Calculated properties

[PBE] CuPtCo (I4mm, No. 107), fixed CoNiCu cell: ωp ∥ c = 5.834 eV, mean ρ0 × λ over crystal directions = 6.861 10⁻¹⁶ Ω m², in-plane ρ0 × λ (⊥ c) = 6.164 10⁻¹⁶ Ω m², ρλ along the c-axis = 8.867 10⁻¹⁶ Ω m²
[PBEsol] GaB₂N₂P (Cm, No. 8) (remark: doubtful): directional harmonic mean hole mass ⟨1/mh*⟩⁻¹ = 0.488 m₀
[SCAN] Fe₂PbOS₂ (Pmmn, No. 59): electronic DOS in a window of about ±0.4 eV centered on the Fermi energy = 0.421 states/eV per atom, spin polarization near EF = -36.86 %, highest spin magnetic moment among all atomic sites = 3.358 μB
[PBEsol] NbBaS₃ (P6₃/mmc, No. 194): electronic DOS in a window of about ±0.2 eV centered on the Fermi energy = 0.333 states/eV per atom